Computed values

monoclinic zirconia, manganese dopant on a zirconium site, net spin 3 μB at charge 0 and 4 μB at charge -1; r²SCAN (remark: the host also self-traps holes; such energies were too low in their lab check); vertical photoluminescence energy for hole capture at charge -1: 0.66 eV; E_opt (vertical), hole photoionization to the valence band from charge 0: 3.00 eV